1. tetragonal Ge2 Si1 Sn1 (space group I-42d, No. 122): r2SCAN+rVV10 shear modulus μ 49 GPa, modulus of elasticity 119 GPa
2. δ-LiV2O5 (space group Cmcm): r2SCAN shear modulus μ 23 GPa, modulus of elasticity 63 GPa
3. orthorhombic Al1 O5 Sc1 Sr2 (space group Ima2, No. 46): r2SCAN shear modulus μ 70 GPa, modulus of elasticity 176 GPa
4. cubic Pd1 Se1 Si1 (space group P2_13, No. 198): r2SCAN shear modulus μ 62.8 GPa, modulus of elasticity 160 GPa
5. B2 VMn, non-spin-polarized: r2SCAN shear modulus μ 138 GPa, modulus of elasticity 353 GPa
6. orthorhombic yttrium molybdate (space group Pbcn, No. 60): r2SCAN shear modulus μ 16 GPa, modulus of elasticity 42 GPa
7. monoclinic In1 Rb1 Te2 (space group C2/c, No. 15): r2SCAN+rVV10 shear modulus μ 5 GPa, modulus of elasticity 14 GPa
8. tetragonal MgSO4 (magnesium sulphate) (space group I4_1/a, No. 88): r2SCAN shear modulus μ 19 GPa, modulus of elasticity 49 GPa